crystal; space group; system; functional; remark; result; experiment
Zr₈S₁₂TeSe₃; -; 2D form; GGA-PBE; doubtful: it includes the strain energy of another functional's geometry; mixing enthalpy ΔH_mix with respect to Zr₂S₃Se and Zr₂S₃Te in the same 2D structure 0.434 meV per atom; -
CuPt-ordered GaAlAs₂; -; -; PBE0; -; calculated E_gap 2.48 eV; -
monoclinic AlGa₂Sb₂As; Cm; -; PET-OMAD-S (machine-learned potential); -; bulk elastic modulus 54 GPa; -
ZrNb3Si2C6; P3m1; B substituting for C (site 3 of 6), 1 in 18; GGA-PBE; -; substitutional energy 0.86 eV; -
tetragonal copper gallium sulfide; P4/mmm; -; GGA-PBE; -; density of states within about 0.4 eV of the Fermi energy 0.367 states/eV per atom; -
L10 ZnPt(110) surface; -; 18.3 Å thin film; revPBE; doubtful: it includes the strain energy of another functional's geometry; surface energy per unit area 1.47 J/m2; -
antifluorite Li2Se; Fm-3m; (111) surface, 13.7 Å film; r²SCAN; -; ionization potential (IP) 4.78 eV; -
rhombohedral B₂AsSb(11-20) surface; R3m; 7.1 Å thin film; LDA; -; electron affinity χ 4.83 eV; -
cubic NiMoWTi(110) surface; F-43m; 8.7 Å thin film; GGA-PBE; -; density of states within about 0.2 eV of the Fermi energy 1.156 states/eV per atom; -
TaVP2; Imm2; (100) surface, 8.1 Å film; vdW-DF; doubtful: it includes the strain energy of another functional's geometry; surface energy per unit area 2.60 J/m2; -
C54 titanium disilicide(001) surface; -; 4.3 Å thin film; PET-MAD-S 1.6 (machine-learned potential); -; surface energy per unit area 1.94 J/m2; -
RhPb2; I4/mcm; (101) surface, 6.6 Å film; r²SCAN; -; calculated E_gap 0.00 eV; bulk RhPb2 (C16, I4/mcm): band gap 0 eV (a metal, no gap)